We ran r2SCAN+rVV10 on the reaction Mo(NMe2)4 → C8H23MoN4* + H* (by C-H scission; Mo(NMe2)4 = tetrakis(dimethylamido)molybdenum) on bare Ru(0001) (1.01 nm² cell) (remark: crowded by its periodic images) and found that its Bader charge of the reacting Ru atom at the transition state is 0.03 e, its Bader charge of the reacting C atom at the transition state is 0.21 e and its Bader charge of the reacting H atom at the transition state is -0.04 e.